V2RhCoGe2 (100) surface [#31], 5.6 Å film by PBEsol => DOS within ~0.2 eV of E_F 1.019 states/eV per atom
C14 HfAl2 [P63/mmc], (10-10) surface, 4.5 Å film by PBEsol => DOS within ~0.2 eV of E_F 0.858 states/eV per atom
TaMoGe2Si2 (100) surface [#12], 16.3 Å film by PBEsol => DOS within ~0.2 eV of E_F 0.483 states/eV per atom
TiIrSi2 (001) surface [#11], 18.1 Å film by r2SCAN => DOS within ~0.2 eV of E_F 0.481 states/eV per atom
VPtSi (110) surface [#216], 6.2 Å film by RPBE (remark: doubtful) => DOS within ~0.2 eV of E_F 0.843 states/eV per atom, spin polarisation in the vicinity of the Fermi level -0.22 %, highest spin magnetic moment among all atomic sites 1.922 Bohr magnetons
3R-TaS2 [R3m] by LDA => DOS within ~0.2 eV of E_F 0.725 states/eV per atom, ⟨v_F⟩ 2.869 10⁵ m/s
L10 NiFe [P4/mmm], (101) surface, 6.1 Å film by RPBE => DOS within ~0.2 eV of E_F 0.866 states/eV per atom, spin polarisation in the vicinity of the Fermi level -65.31 %, highest spin magnetic moment among all atomic sites 2.797 Bohr magnetons
SrZrTe6 [#38] by vdW-DF-C09 => DOS within ~0.2 eV of E_F 0.419 states/eV per atom